Calculated properties

When LuAlTa2O8 (P2/m) is calculated with TASK, the hole mass (harmonic mean over directions) is 2.912 m_e. When Sr2SbBr (I41/amd) is calculated with DFT (LDA), the hole mass (harmonic mean over directions) is 0.277 m_e, the shear modulus (Hill average) is 19.62 GPa, the Young's modulus (Hill average) is 48.86 GPa, the elastic constant C11 is 91.72 GPa, the elastic constant C12 is 9.78 GPa and the elastic constant C13 is 9.80 GPa. We ran DFT-PBEsol on ordered Ga0.4Al0.6P0.8As0.2 (Imm2) and found that its hole mass (harmonic mean over directions) is 0.267 m_e, its shear modulus (Hill average) is 46.89 GPa, its Young's modulus (Hill average) is 118.4 GPa, its Poisson's ratio (Hill average) is 0.262 and its Vickers hardness (empirical estimate) is 7.080 GPa. When Cs2SrMnI2Br4 (I4/mmm) is calculated with LDA+U+SOC, the hole mass (harmonic mean over directions) is 1.137 m_e, the largest spin moment on one atom is 4.578 μB and the largest orbital moment on one atom, in size is 0.006 μB. When LiAuO2 (C2/m) is calculated with DFT (r2SCAN) (remark: doubtful), the hole mass (harmonic mean over directions) is 1.734 m_e. When BaGe2F6 (Immm) is calculated with DFT-PBEsol, the hole mass (harmonic mean over directions) is 1.808 m_e. When AcCuF6 (C2/m) is calculated with SCAN+rVV10 (remark: doubtful), the hole mass (harmonic mean over directions) is 2.543 m_e. We ran DFT-PBEsol on AgInAt4 (I-4) and found that its hole mass (harmonic mean over directions) is 0.382 m_e, its shear modulus (Hill average) is 4.87 GPa, its Young's modulus (Hill average) is 12.36 GPa, its elastic constant C11 is 12.12 GPa and its elastic constant C12 is 5.31 GPa.